1. LuScAl2O6 in Fm-3m: DFT-PBE E_form -3.0 eV atom⁻¹
2. cubic gallium(III) nitride, +2.4% uniaxial strain along [001], other dimensions held: DFT (LDA) lowest Γ-point phonon frequency excluding acoustic modes (imaginary reported as negative) 530.7 1/cm
3. Cr₃Ge₂ in #187: DFT (r2SCAN) calculated band gap E_g 0.0 eV
4. Fe₆Co in #12: MEAM (force field) B_0 185 GPa
5. Ni2CN in P4/mmm: vdW-DF-C09 cell volume per atom 8 Å³ per atom
6. NBT in #99: DFT-PBE ρ_calc 5.279 g/cm3, nearest-neighbor distance averaged over all atoms 1.959 angstrom, lattice constant a 5.365 angstrom, lattice parameter c 4.629 angstrom, minimum Bi–neighbor distance d_min 2.283 angstrom; vs experiment: Na0.5Bi0.5TiO3 (alloy, rhombohedral perovskite, R3c): density = 6.01 g/cm³ (ceramic, X-ray density, powder XRD Rietveld)
7. Mg₂CdO₃ in #12, -0.75% biaxial strain in the (100) plane: DFT (LDA) E_strained − E_unstrained 1.246 meV atom⁻¹, ⟨σ_∥⟩ (tension positive) -2.586 GPa
8. ZrPtGe in #216: DFT (LDA) static dielectric constant 21